Calculated properties

Within rev-vdW-DF2, the band of the Si-H stretch of SiH bonded to Ge and two Si (one mode per cell) at the reacting site before the step H* + H* → H2(g) (at the two atoms of one dimer (Si-H and Ge-H)) on otherwise clean Si(001)-2×1 (2.4 nm² cell) is found to have an ω$_{harm}$ of 2092 1/cm.
Within r2SCAN+rVV10, a gain peak (mostly the scissor of NH2 bonded to Si) in the infrared difference spectrum (after less before, reacting groups only, field normal to the surface, 20 cm-1 line width) of the step N-H* + SiMe3Cl → N-SiMe2Cl* + CH4 on β-Si$_3$N$_4$(0001) functionalized with NH$_2$ at 6.0/nm² and NH at 6.0/nm² (1.5 nm² surface cell) (remark: such values missed their lab check in r2SCAN+rVV10; the product may have lower forms) is found to have an ω$_{harm}$ of 1548 1/cm.